At the r2SCAN on HSE06 geometries level, the complex formed by the H interstitial and a Sc-on-Hf substitution in ordered Hf$_{0.5}$Zr$_{0.5}$O$_{2}$ (Pc) (polar orthorhombic phase, Hf and Zr in alternate (001) planes, charge +1, spin 1/2, about C1 symmetry, nucleus: O with 2 Hf at 2.02 to 2.23 Å and 1 Zr at 2.17 Å, 2.57 Å from the atom with the most spin) shows a C$_{Q}$(¹⁷O) of 1.93 MHz and a spin-up minus spin-down electron count in the atom's Voronoi cell of 0.118 electrons.

At the RPBE//rev-vdW-DF2 level, the reaction Ru(cod)(CO)3* → Ru(CO)3* + cod* on Ru(0001) precovered with 1.3 cod per nm² (1.59 nm² cell, cod: 1,5-cyclooctadiene) (remark: only an estimate, as no saddle converged) shows a transition-state energy relative to the gas-phase reactant of 1.85 eV and a change in transition-state energy from the clean surface, with both energies relative to the gas of 0.97 eV.

At the r2SCAN with semicore states level, an In atom (bonded to 5 O at 2.08 to 2.29 Å) in amorphous oxide of In and Zn in the atomic ratio 1:2 (defect-free, quenched sample 7) (remark: such values missed their lab check, which had only other elements; a learned potential made the glass) shows a QCC C_Q for In-115 of 385 MHz.

At the HSE06 on r2SCAN+rVV10 geometries level, wurtzite AlN with 8.33% Zn and 8.33% Hf on the cation sublattice ((0001) film at +3% biaxial strain, one quasi-random Al40Zn4Hf4N48 cell, uniform polarization reversal through the layered hexagonal structure) (remark: not checked against measurements) shows a polarization switching barrier of 173.5 meV per formula unit.

According to dielectric-dependent r2SCAN hybrid on r2SCAN geometries, H interstitial at the Te-core 30° Shockley partial dislocation in cubic CdTe (F$\bar{4}$3m) (Burgers vector 1/6⟨112⟩, line along ⟨110⟩, glide plane (111), lowest core structure found, one defect per 18.5 Å of line) (remark: the same calculation in r2SCAN missed its lab check in Si; includes the potential of a charged line, which depends on the cell) has a defect–dislocation binding energy for q = +1, positive for attraction of 1.25 eV.

At the harmonic transition-state theory on rev-vdW-DF2 level, the reaction ScBr* → Sc* + Br* on Sc/Si-terminated ScSi(010) (axes c < a < b) (remark: this method missed its lab check on barriers) shows a log10 k$_{f}$(200 °C) in s⁻¹ of 6.4, a log10 k$_{f}$(300 °C) in s⁻¹ of 7.4, a log10 k$_{f}$(400 °C) in s⁻¹ of 8.2 and a log10(k$_{rev}$/s⁻¹) at 300 °C, per site at unit coverages of 11.5.

According to transition-state theory with Eckart tunneling on PW6B95-D3(BJ)//ωB97X-D3(BJ), the gas-phase abstraction Mo((CH3)3CN)2Cl2 + H → Mo(CH3C(CH2)(CH3)N)((CH3)3CN)Cl2 + H2 (remark: not checked against measurements) has a log10 k at 100 °C (high-pressure limit, k in cm³ molecule⁻¹ s⁻¹) of -15.2, a log10 k at 200 °C (high-pressure limit, k in cm³ molecule⁻¹ s⁻¹) of -14.3, a log10 k at 300 °C (high-pressure limit, k in cm³ molecule⁻¹ s⁻¹) of -13.6 and a log10 k at 400 °C (high-pressure limit, k in cm³ molecule⁻¹ s⁻¹) of -13.1.

According to rev-vdW-DF2//r2SCAN+rVV10, the reaction CH3(g) + H* → CH4(g) (abstraction by a radical) at a surface N adatom on H-covered AlN(0001)-2×2 with N adatoms (1.00 nm² cell) (remark: not checked against measurements) has a reaction energy ΔE, separated reactants → separated products of 0.29 eV, a reaction energy from separated reactants to adsorbed products, before desorption of 0.19 eV and a desorption energy of the gaseous product of 0.10 eV.

At the HSE06 level, a substitutional Pd dopant in Si-I (with the pure elements as reservoirs) (remark: a hybrid suits this metal reservoir poorly; not checked against measurements) shows a defect formation energy of the +1 charge state for E$_{F}$ at the valence band edge of 0.83 eV.

At the r2SCAN with semicore states level, an O atom (bonded to 3 Ga at 1.85 to 1.93 Å) (the lower in coupling of 2 such) in amorphous oxide of In and Ga in the atomic ratio 1:5 (defect-free, quenched sample 8) (remark: such values missed their lab check; a learned potential made the glass) shows a ¹⁷O QCC (C_Q) of 5.29 MHz.

At the r2SCAN with HSE06 band edges level, a vanadium-on-Al substitution in cubic ordered Ga$_{0.25}$Al$_{0.75}$P (P$\bar{4}$3m) (an ordered alloy) (remark: this method missed its lab check on levels) shows a ZPL position for electron capture by a center of charge +1 of 1.94 eV, a Franck–Condon shift for electron capture at charge +1 of 0.17 eV, a mean phonon energy of the q → q − 1 electron-capture transition with q = +1 of 44 meV, a lower bound on the Huang–Rhys factor S for electron capture in charge state +1 of 3.9, a classical CC-diagram barrier to nonradiative electron trapping by a defect of charge +1 of 4.49 eV and an emission FWHM at room temperature for electron capture in charge state +1 of 0.25 eV.

At the PBEsol (partly with r2SCAN force constants) + T-matrix and Boltzmann transport level, a Rh-on-Si substitution in beta-Si$_{3}$N$_{4}$ (charge +1, no free-carrier scattering, 1e20 defects/cm³, 300 K, relaxation-time approximation) (remark: the same calculation in r2SCAN missed its lab check on dopants that give free carriers; the defect's scattering is probably a little low; may not be converged in the phonon mesh; this method makes the pure crystal's conductivity far too high) shows a phonon frequency at 50% thermal conductivity accumulation of 4.0 THz and a phonon mean free path ℓ at which the normalised accumulated κ is 50% of 44 nm.